tetragonal MgMoZr2 [P4/mmm, tetragonal], (110) surface, 4.8 Å slab / r2SCAN+SOC / E_surf 1.62 J m⁻²
K2OsBr6 [Fm-3m] / HSE06 / largest local spin magnetic moment μ_spin 1.544 Bohr magnetons
hexagonal As2AuHf6 [P-62m, hexagonal] / PBEsol / volume 19.2 Å^3/atom
tetragonal Al2BiP [I-42d, tetragonal], Si replacing P (Si_P), 1 in every 8 substituted / r2SCAN / calculated widest band gap in the vicinity of the Fermi level 1.059 eV / calculated E_LUMO − E_HOMO 0.000 eV
tetragonal Al6ScTi [P4/mmm, tetragonal], neutral Ti vacancy defect (Vac_Ti), 64-atom supercell / vdW-DF / DOS near E_F (about ±0.4 eV) 0.387 states/eV per atom
Mg3Sc4Rh [P4/mmm], neutral Sc vacancy (13-fold site), 32-atom cell / MS0 (remark: doubtful: a missing or small moment may come from starting with too little spin, or none) / M_tot per cell 0.003 Bohr magnetons / largest local spin magnetic moment μ_spin 0.013 Bohr magnetons
Ti4SiC2Sb [P-6m2] / MS-B86bl / DOS near E_F (about ±0.4 eV) 0.500 states/eV per atom
monoclinic Al2V5 [C2/m, monoclinic], (100) surface, 13.7 Å slab / LDA / work function Φ 4.17 eV
tetragonal Ba3Ge2Te6 [I4/mmm, tetragonal], neutral interstitial Ba (Ba_i), 33-atom supercell / r2SCAN (remark: doubtful: the average over energy may be far from the value at the Fermi level itself, and can even change the other way) / DOS near E_F (about ±0.4 eV) 0.215 states/eV per atom
tetragonal Ag3Zr2 [P4/nmm, tetragonal], (100) surface, 5.2 Å slab / r2SCAN / avg. NN distance r_NN 2.855 angstrom / distance between the top and bottom atomic planes of the slab 3.558 angstrom / shortest interatomic contact 2.758 angstrom
trigonal PtS5Se3Sn3 [P3m1, trigonal], Pb replacing Sn (Pb_Sn) (site 2 of 3), 1 in every 9 substituted / r2SCAN+D3(BJ) / unit-cell parameter a 3.702 angstrom / mean distance between the dopant and its 6 nearest neighbours 2.666 angstrom / atomic volume change ΔΩ/Ω_0 0.405 %
orthorhombic BiIn [Cmce, orthorhombic] / LDA / DOS near E_F (about ±0.4 eV) 0.576 states/eV per atom
orthorhombic Si11Sn [C222, orthorhombic], neutral F interstitial (F_i), 24-atom supercell / HSE06 / calculated widest band gap in the vicinity of the Fermi level 0.434 eV / calculated E_LUMO − E_HOMO 0.000 eV
Fe3Co2Pt3Ni4 [Pm], Pd substituting for Ni (next to 4 Fe, 5 Ni and 3 Pt), 1 in 8 / PBEsol / unit-cell parameter a 5.184 angstrom / b 3.629 angstrom / unit-cell edge length c 8.153 angstrom / mean distance between the dopant and its 12 nearest neighbours 2.616 angstrom / atomic volume change ΔΩ/Ω_0 1.578 %
tetragonal Al3Ti [I4/mmm, tetragonal], Mg replacing Ti (Mg_Ti) (site 1 of 2), dopant: Mg, 12.5% / r2SCAN / DOS near E_F (about ±0.4 eV) 0.362 states/eV per atom
monoclinic S2SnTe2Zr [Pm, monoclinic] / r2SCAN+D3(BJ) / heat of formation -0.86 eV per atom
tetragonal Fe3Mn [I4/mmm, tetragonal], (100) surface, 5.1 Å slab / HSE06 / net spin moment 3.23 Bohr magnetons per atom
RuIr2Co [P4/mmm] / HSE06 / DOS near E_F (about ±0.2 eV) 0.543 states/eV per atom / spin polarisation near the Fermi level -13.14 % / largest local spin magnetic moment μ_spin 2.228 Bohr magnetons
hexagonal AsC2Hf4Te [P-6m2, hexagonal], (11-20) surface, 8.6 Å slab / rev-vdW-DF2 / work function Φ 4.19 eV
Sn2Si5Ge7 [P1], C substituting for Ge (site 2 of 7), 1 in 14 / LDA (remark: doubtful: it includes the strain energy of another functional's geometry) / substitutional energy 1.45 eV
LiGeBiTe3 [P3m1] / PBEsol0 / calculated widest band gap in the vicinity of the Fermi level 1.778 eV / calculated E_LUMO − E_HOMO 1.778 eV
monoclinic As2Te3, Zr replacing Te (Zr_Te) (site 1 of 3), 1 in every 18 substituted / MS1 (remark: doubtful: it includes the strain energy of another functional's geometry) / substitutional energy -0.14 eV
orthorhombic AlBiO4 [Cmmm, orthorhombic], (100) surface, 13.0 Å slab / r2SCAN+D3(BJ)-ATM / work function Φ 7.36 eV
tetragonal AgAuCa6 [I4/mmm, tetragonal], (100) surface, 10.4 Å slab / r2SCAN / work function Φ 2.83 eV
triclinic Cu3Nb2O8 [P-1, triclinic], Cl replacing O (Cl_O) (site 3 of 4), dopant: Cl, 6.25% / r2SCAN+rVV10 (remark: not the ground state) / M_tot per cell 5 Bohr magnetons / largest local spin magnetic moment μ_spin 0.666 Bohr magnetons
Sr4PbSe5 [I4/m], (100) surface, 4.9 Å film / BEEF-vdW (remark: doubtful: it includes the strain energy of another functional's geometry) / E_surf 0.55 J m⁻²
orthorhombic Al4Co4RuSi [Amm2, orthorhombic] / PBEsol / density 6.832 g/cm^3 / avg. NN distance r_NN 2.405 angstrom / unit-cell parameter a 2.920 angstrom / b 3.975 angstrom / unit-cell edge length c 19.80 angstrom / mean interatomic distance between aluminum and its 8 nearest neighbouring atoms 2.481 angstrom
tetragonal Cu2Pt9Ta [P4/mmm, tetragonal], neutral Cu vacancy defect (Vac_Cu), supercell size: 24 atoms, reference: pure elements / SOGGA (remark: doubtful: it includes the strain energy of another functional's geometry) / ΔE_f 1.51 eV
tetragonal AlPo2Tl [I4/mcm, tetragonal], (101) surface, 5.4 Å slab / r2SCAN / ionisation energy 4.89 eV
AuGaSe2 [I-42m] / r2SCAN+D3(BJ)-ATM+SOC / electron effective mass 0.49 m₀
tetragonal NiO4Ta [I41md, tetragonal], (110) surface, 4.6 Å slab / HSE06 / largest local spin magnetic moment μ_spin 0.992 Bohr magnetons
rhombohedral Cu2IrMg4 [R-3m, rhombohedral], (0001) surface, 7.0 Å slab / HSE06 (remark: doubtful: it includes the strain energy of another functional's geometry) / E_surf 0.87 J m⁻²